With SevenNet-0 (machine-learned potential), we obtain for HfPd₂P₂ (P3̄m1) an elastic stiffness constant C44 of 38.01 GPa, a Poisson's ratio (Voigt–Reuss–Hill average) of 0.415, a polycrystalline P-wave velocity of 4.542 km/s, a vt (polycrystal) of 1.727 km/s and a θD^el of 228.9 K.

With HSE, we obtain for zinc-blende AlP (biaxial ε∥ = +1.5%, (111) plane) a calculated minimum vertical band gap of 3.807 eV. In experiments on unstrained AlP (cubic, F-43m), the smallest direct gap is 3.6 eV (4.2 K, at Γ point).